Q: What does r²SCAN+D3(BJ)+SOC give for calcium magnesium palladium antimonide (Ca2MgPd3Sb4) (No. 115)?
A: The electronic density of states near the Fermi level (within about 0.4 eV) is 0.345 states/eV per atom.

Q: What does SG4 give for the (100) surface of K2NiF4-type Ca2SiO4 (I4/mmm) (3.6 Å film)?
A: The electron affinity (EA) is 1.30 eV.

Task: estimate the HSE06 result for the LiLuSTe(11-20) surface (No. 156) (12.2 Å slab).
Answer: ionisation energy 5.56 eV

Q: What does MACE-MPA-0 (machine-learned potential) give for a neutral missing As atom (next to 4 In) in InGa2PAs2 (No. 156) (vs. pure elements, 36 atoms/cell)?
A: The formation energy is 1.24 eV.